r2SCAN meta-GGA gives La3Ru2Cu (space group P4/mmm) a plasma energy of 3.66 eV, a square root of the mean-square Fermi velocity of 5.42 ×10⁵ m/s, a bulk resistivity × electron mean free path of 21.4 ×10⁻¹⁶ Ω m², a ħω_p,min of 3.39 eV, a maximum Drude plasma frequency of 3.78 eV and a resistivity × MFP along the best axis of 19.9 ×10⁻¹⁶ Ω m².
r2SCAN meta-GGA gives SrPt2AlSi (space group I-4m2, No. 119) an occupation n_5d per Pt atom of 9.1, a centroid of the occupied Pt 5d PDOS (E_F = 0) of -3.93 eV, an occupation n_3p per Al atom of 2.2, a centroid of the occupied Al 3p PDOS (E_F = 0) of -3.87 eV, an occupation n_3p per Si atom of 2.9 and a centroid of the occupied Si 3p PDOS (E_F = 0) of -4.03 eV.
r2SCAN meta-GGA predicts that Zr3Fe3GaGe2 (space group P-62m, No. 189) has a relative change in magnetic moment per unit volumetric strain, (dM/M)/(dV/V) of 0.92 and a hydrostatic bulk modulus of 134 GPa.
r2SCAN+rVV10 gives C18H8Ag3N3O3 (space group C2/c, No. 15) a computed E_g^dir of 2.22 eV.
r2SCAN meta-GGA gives FeCo2Pt (space group I4/mmm, No. 139) a site-resolved magnetic moment (Fe) of 3.08 μ_B, a site-resolved magnetic moment (Co) of 2.05 μ_B and a site-resolved magnetic moment (Pt) of 0.42 μ_B.
r2SCAN meta-GGA gives Ti12PdAl3 (space group P4/mmm, No. 123) a nearest-neighbour Ti–Ti distance of 2.83 angstrom, a d_NN(Ti–Al) of 2.84 angstrom and a d_NN(Ti–Pd) of 2.85 angstrom.
r2SCAN meta-GGA predicts that Bi2O3 (space group P42/nmc, No. 137) has a principal EFG component V_zz at the Bi site of -51.7 ×10²¹ V/m², an electric field gradient asymmetry η at the bismuth nucleus of 0.05, a modulus of the bismuth nuclear quadrupole coupling e²Qq/h of 528 MHz and a max. NQR freq. (Bi) of 87.9 MHz.
r2SCAN meta-GGA gives CaAu2Zn9 (space group I41/amd, No. 141) a formation energy of -0.28 eV/atom.